Computed values

We ran DFT-r2SCAN on orthorhombic InRuO3 in Cmcm and found that its maximum local moment m_max is 0.60 μB, its magnetic polarization J is 0.00 T and its energy of the lowest non-ferromagnetic order relative to the ferromagnetic state is -9 meV per magnetic atom.
We ran DFT-r2SCAN on the monoclinic Ru2O5(310) surface in C2/c and found that its WF is 6.65 eV.
When hexagonal Mg3SbP in P63cm is calculated with HSE06+D3, the computed smallest valence-to-conduction band separation at the same k-point is 2.46 eV and the ρ_calc is 3.11 g cm⁻³.
We ran DFT-r2SCAN on Ni2Pd3H in I4/mmm and found that its ρ_calc is 10.51 g cm⁻³, its E_coh is 3.95 eV atom⁻¹ and its N(EF) is 1.013 per eV per atom.